Calculated properties

DFT (r2SCAN) run on La2CuInO6 (P21/c) finished: energy of formation = -2.47 eV/atom
DFT (r2SCAN) run on PaRu3B (Pm-3m, #221) finished: energy of formation = -0.63 eV/atom
DFT (r2SCAN) run on HfNbN2 (R-3m) finished: energy of formation = -1.53 eV/atom
DFT (r2SCAN) run on MgMn3Sn2 (P4mm, #99) finished: energy of formation = -0.08 eV/atom
DFT (r2SCAN) run on BeCrMoO7 (P1) finished: energy of formation = -2.06 eV/atom
r2SCAN+rVV10 run on KTiVO5 (P21/c) finished: energy of formation = -2.83 eV/atom
DFT-PBE run on YHfNbO6 (Cc, #9) finished: energy of formation = -3.22 eV/atom
DFT-PBE run on LiSr2Si3 (Fmmm, #69) finished: energy of formation = -0.45 eV/atom
DFT (r2SCAN) run on RbAgCuS2 (I-4m2, #119) finished: energy of formation = -0.53 eV/atom
r2SCAN+rVV10 run on Na5TbW4O16 (I41/a) finished: energy of formation = -2.55 eV/atom
DFT (r2SCAN) run on NaLiSiF6 (P321) finished: energy of formation = -3.36 eV/atom
DFT (r2SCAN) run on Mn3Pt5Cu2 (P4/m) finished: energy of formation = -0.54 eV/atom
DFT-PBE run on NiS3 (P21, #4) finished: energy of formation = -0.19 eV/atom
DFT (r2SCAN) run on PdThS2 (Pnma, #62) finished: energy of formation = -1.58 eV/atom
DFT (r2SCAN) run on Nd2CuZn (Pm-3m, #221) finished: energy of formation = -0.23 eV/atom
DFT (r2SCAN) run on Hf2N2Te (P63/mmc) finished: energy of formation = -1.63 eV/atom